a-InGaZnO (In:Ga:Zn = 1:3:2), O atom (bonded to 1 In, 1 Ga and 2 Zn; 2.93 Å from the defect) at an O vacancy (charge 0; the missing O was bonded to 1 In and 2 Ga; nearest metals Ga at 1.6 Å, Ga at 1.8 Å, In at 2.5 Å, Ga at 3.0 Å and Zn at 3.2 Å) by HSE06 on r2SCAN geometries (remark: such values missed their lab check; a learned potential made the glass; the sign means little, as η is near 1) => ¹⁷O quadrupole coupling constant (C_Q) -2.25 MHz
a-InGaZnO (In:Ga:Zn = 10:1:1), O atom (bonded to 3 In; 2.76 Å from the defect) at interstitial H (charge +1; as a hydroxyl; nearest metals In at 2.7 Å, In at 2.7 Å, In at 2.7 Å, In at 3.2 Å and In at 3.2 Å) by HSE06 on r2SCAN geometries (remark: such values missed their lab check; a learned potential made the glass; the structure isn't a minimum in HSE06) => ¹⁷O quadrupole coupling constant (C_Q) 4.79 MHz
a-InGaZnO (In:Ga:Zn = 2:1:2), O atom (bonded to 1 Ga and 2 Zn at 1.80 to 1.96 Å), defect-free, melt-quenched sample 6 by LAK on r2SCAN geometries (remark: such values missed their lab check; a learned potential made the glass) => ¹⁷O quadrupole coupling constant (C_Q) 3.77 MHz
amorphous In-Zn-O with In:Zn = 1:5, O atom (bonded to 4 Zn; 3.67 Å from the defect) at interstitial H (charge -1; as a hydroxyl; nearest metals Zn at 2.4 Å, Zn at 2.6 Å, Zn at 2.7 Å, Zn at 2.9 Å and Zn at 3.0 Å) by LAK on r2SCAN geometries (remark: such values missed their lab check; a learned potential made the glass; it may ionize in a larger cell; metals trap two of the electrons, and in HSE06 such forms are almost never as stable as charge +1) => ¹⁷O quadrupole coupling constant (C_Q) -3.20 MHz